Calculations on a neutral cesium vacancy defect (site 2 of 2) in orthorhombic ordered Cs0.6Li0.4Br in Imm2, orthorhombic (30-atom host supercell) with DFT-r2SCAN yield a mean outward relaxation of the nearest neighbours around the defect of 0.127 Å and a largest host-atom relaxation distance of 0.273 Å.
Calculations on monoclinic MgZnGaPN4 in Pc, monoclinic with MGGAC yield a conduction-band effective mass of 0.33 m0.
With SevenNet-l3i5 (machine-learned potential), we obtain for tetragonal ordered Hf0.2Zr0.4Ti0.4N in I4mm, tetragonal a VRH shear modulus G of 129.4 GPa, a VRH Young's modulus of 332.1 GPa, a single-crystal elastic constant C11 of 426.5 GPa, a single-crystal elastic constant C12 of 208.2 GPa, a single-crystal elastic constant C13 of 138.8 GPa and a single-crystal elastic constant C33 of 471.6 GPa.
With DFT (LDA), we obtain for monoclinic AlB2P2As(100) in C2, monoclinic (t_film = 5.1 Å) (remark: doubtful: it includes the strain energy of another functional's geometry) a surface energy per unit area of 1.49 J/m².
With DFT-HSE06, we obtain for tetragonal YCuSb2(100) in P4/nmm, tetragonal (t_film = 4.3 Å) (remark: doubtful) a theoretical smallest valence-to-conduction band gap at the same k-point of 0.629 eV.
With DFT-r2SCAN, we obtain for the (100) surface of Ti3Pt3Ge2Si in Imm2 (6.2 Å film) a mean nearest-neighbor separation of 2.495 Å, a slab thickness between the outermost nuclei of 4.320 Å and a shortest interatomic distance d_min of 2.398 Å.
Calculations on phosphorus substituting for arsenic in tetragonal BaGe2As2 in P42mc, tetragonal (12.5% P doping) with r2SCAN+rVV10 yield a theoretical largest gap near EF of 0.434 eV and a theoretical ε(lowest unoccupied) − ε(highest occupied) of 0.434 eV.
Calculations on a neutral copper vacancy defect in cubic Ti3Cu in Pm-3n, cubic (32-atom supercell, Ti-rich conditions) with DFT-r2SCAN yield an energy of formation of 2.70 eV.